Simulation summary

HSE06 hybrid DFT run on 2H-WSe2 (P63/mmc), Nb on W's site next to P on Se's site finished: E_b for Fermi level at the valence band maximum (positive if bound) = 0.02 eV, E_b for Fermi level in the middle of the gap (positive if bound) = -0.65 eV, E_b for Fermi level at the conduction band minimum (positive if bound) = -0.65 eV, E_b for neutral defects (positive if bound) = 0.02 eV
r2SCAN meta-GGA run on RbLi6(BO3)2F(100) surface (#62), outermost layer Li4O2, subsurface F, from the bulk band edges finished: ionisation energy = 4.74 eV